Calculated properties

monoclinic hafnium dioxide, C–Sc complex (CO–ScHf), charge state 0, 3-fold coordinated O site, C1 symmetry | DFT (r2SCAN) | bond length C-O (at the defect) 1.399 Å | net spin moment 1 μB